* Cu2Co5 in R-3m, No. 166, (11-20) face, t_film = 4.9 Å: PBEsol E_surf 2.60 J/m²
* CoHfSi3 in Cmmm, No. 65, (100) face, t_film = 7.6 Å: HISS (remark: doubtful: it includes the strain energy of another functional's geometry) E_surf 2.19 J/m²
* In2ScYN4 in I-4m2, No. 119, (100) face, t_film = 7.1 Å: PBEsol E_surf 0.97 J/m²
* FeNi3P2 in C2/c, (110) surface, 13.5 Å film: PBEsol E_surf 1.62 J/m²
* Zr3HfCN3 in P4mm, No. 99, (110) face, t_film = 4.6 Å: PBEsol E_surf 1.76 J/m²
* Co5Cr in Cm, No. 8, (010) face, t_film = 6.2 Å: vdW-DF2 (remark: doubtful: it includes the strain energy of another functional's geometry) E_surf 2.13 J/m²
* Ga3In2As3Sb2 in Cm, No. 8, (010) face, t_film = 8.5 Å: PET-OMat-S (machine-learned potential) E_surf 0.42 J/m²
* potassium ditungstate in P21/c, No. 14, (010) face, t_film = 13.7 Å: MACE-MPA-0 (machine-learned potential) (remark: doubtful) E_surf 0.25 J/m²